DFT results

[harmonic transition-state theory on optB88-vdW//rev-vdW-DF2] reaction Si3H8* → SiH3SiH2SiH2* + H* on Si-terminated IrSi(011) (axes b < a < c) precovered with 4.4 PF3 per nm², supercell area of 1.57 nm² (remark: the same calculation in rev-vdW-DF2 missed its lab check on clean surfaces' barriers): log10(k_f/s⁻¹) at 200 °C = -0.6, log10(k_f/s⁻¹) at 300 °C = 1.4, log10(k_f/s⁻¹) at 400 °C = 2.8, log10(k_rev/s⁻¹) at 300 °C, per site at unit coverages = 0.9, log10 of the reactive sticking coefficient at 300 °C, neglecting site blocking by the layer = -10.6
[harmonic transition-state theory on RPBE//rev-vdW-DF2] HCOOH* → COOH* + H* on Ru(0001) already carrying 5.9 × 10¹⁴ CO/cm², supercell area of 1.02 nm² (remark: the barrier may be too high, as the path starts above the reactants' lowest state; the reactant is unbound in this method, so this means little): log10(k_f/s⁻¹) at 200 °C = 10.0, log10(k_f/s⁻¹) at 300 °C = 10.5, log10(k_f/s⁻¹) at 400 °C = 10.9
[harmonic transition-state theory on r2SCAN+rVV10//rev-vdW-DF2] the reaction AlH(CH3)2* → Al(CH3)2* + H* on Al/Ni-terminated NiAl(110) precovered with 3.0 Me-amd per nm², 1.64 nm² cell, Me-amd: N,N'-dimethylacetamidinate (remark: the same calculation in rev-vdW-DF2 missed its lab check on clean surfaces' barriers): log10(k_f/s⁻¹) at 200 °C = 13.0, log10(k_f/s⁻¹) at 300 °C = 13.0, log10(k_f/s⁻¹) at 400 °C = 13.0, log10(k_rev/s⁻¹) at 300 °C, per site at unit coverages = 8.1, log10 of the reactive sticking coefficient at 300 °C, neglecting site blocking by the layer = 0.0
[harmonic transition-state theory on optB88-vdW//rev-vdW-DF2] the reaction BHF2* → BHF* + F* on Rh(100) (remark: the same calculation in rev-vdW-DF2 missed its lab check on barriers; the path may rise further; only an estimate, as no saddle converged; further bonds break past the saddle): log10(k_f/s⁻¹) at 200 °C = 7.1, log10(k_f/s⁻¹) at 300 °C = 8.0, log10(k_f/s⁻¹) at 400 °C = 8.7, log₁₀ of the surface reaction probability per collision from the gas phase at 300 °C = -5.3
[harmonic transition-state theory on r2SCAN+rVV10//rev-vdW-DF2] surface reaction Ni(cyclo[CCHCHCHCH])_ads → Ni_ads + cyclo[CCHCHCHCH]_ads on Ni(111) (remark: the same calculation in rev-vdW-DF2 missed its lab check on barriers; an adsorbate's ring lies on the surface, and has nearly left its metal; the saddle has no imaginary mode on a rigid slab): log10(k_f/s⁻¹) at 200 °C = 4.3, log10(k_f/s⁻¹) at 300 °C = 5.7, log10(k_f/s⁻¹) at 400 °C = 6.8
[harmonic transition-state theory on optB88-vdW//rev-vdW-DF2] the reaction Al(C2H5)(Cp)* → Al(C2H5)* + (Cp)* on Al-terminated Ni2Al3(10-11) (remark: the same calculation in rev-vdW-DF2 missed its lab check on barriers; an adsorbate's ring lies on the surface, and has nearly left its metal; the saddle has no imaginary mode on a rigid slab): log10(k_f/s⁻¹) at 200 °C = 12.5, log10(k_f/s⁻¹) at 300 °C = 12.5, log10(k_f/s⁻¹) at 400 °C = 12.5
[harmonic transition-state theory on optB88-vdW//rev-vdW-DF2] reaction Ir(EtCp)(chd)* → Ir(EtCp)* + chd* on Ir(211), chd: 1,3-cyclohexadiene (remark: the same calculation in rev-vdW-DF2 missed its lab check on barriers; an adsorbate's ring lies on the surface, and has nearly left its metal; no saddle was found on the path): log10(k_f/s⁻¹) at 200 °C = 6.5, log10(k_f/s⁻¹) at 300 °C = 7.9, log10(k_f/s⁻¹) at 400 °C = 8.9, log10(k_rev/s⁻¹) at 300 °C, per site at unit coverages = -5.4
[harmonic transition-state theory on RPBE//rev-vdW-DF2] the reaction IrCl* → Ir* + Cl* on Al/Ir-terminated IrAl(110) precovered with 3.9 I per nm², 1.02 nm² cell: log10(k_f/s⁻¹) at 200 °C = 7.1, log10(k_f/s⁻¹) at 300 °C = 8.1, log10(k_f/s⁻¹) at 400 °C = 8.8, log10(k_rev/s⁻¹) at 300 °C, per site at unit coverages = 10.3
[harmonic transition-state theory on optB88-vdW//rev-vdW-DF2] SiH3CH3_ad → CH3_ad + SiH3_ad on Br-precovered Mo3Si(110) (Si-term., 7.4 Br_ad/nm²), supercell area of 1.35 nm² (remark: the same calculation in rev-vdW-DF2 missed its lab check on clean surfaces' barriers): log10(k_f/s⁻¹) at 200 °C = -6.6, log10(k_f/s⁻¹) at 300 °C = -3.8, log10(k_f/s⁻¹) at 400 °C = -1.9, log10 of the reactive sticking coefficient at 300 °C, neglecting site blocking by the layer = -16.0
[harmonic transition-state theory on rev-vdW-DF2] reaction SiH2SiH2* → 2 SiH2* on Sc/Si-terminated ScSi(010) (axes c < a < b) (remark: this method missed its lab check on barriers): log10(k_f/s⁻¹) at 200 °C = 6.1, log10(k_f/s⁻¹) at 300 °C = 7.3, log10(k_f/s⁻¹) at 400 °C = 8.1, log10(k_rev/s⁻¹) at 300 °C, per site at unit coverages = 6.7
[harmonic transition-state theory on rev-vdW-DF2] reaction Mo(CH2CHCH2)Cp(CO)2* → Mo(CH2CHCH2)(CO)2* + (Cp)* on Mo(321) precovered with 10.8 NH per nm², supercell area of 1.67 nm² (remark: this method missed its lab check on clean surfaces' barriers; an adsorbed state may be short-lived; it may split as it lands; the path may rise further; only an estimate, as no saddle converged; may be too fast, as any rise to the separated fragments isn't counted): log10(k_f/s⁻¹) at 200 °C = -7.6, log10(k_f/s⁻¹) at 300 °C = -4.1, log10(k_f/s⁻¹) at 400 °C = -1.6
[harmonic transition-state theory on r2SCAN+rVV10//rev-vdW-DF2] the reaction AlH3(N(CH3)3)* → AlH2(N(CH3)3)* + H* on Al/Co-terminated CoAl(110) precovered with 14.3 Al per nm², 0.91 nm² cell (remark: the same calculation in rev-vdW-DF2 missed its lab check on clean surfaces' barriers; the barrier may be too high, as the path starts above the reactants' lowest state; the slab's lower magnetic state isn't used; may be too fast, as any rise to the separated fragments isn't counted): log10(k_f/s⁻¹) at 200 °C = 9.5, log10(k_f/s⁻¹) at 300 °C = 10.2, log10(k_f/s⁻¹) at 400 °C = 10.8, log₁₀ of the surface reaction probability per collision from the gas phase at 300 °C = 0.0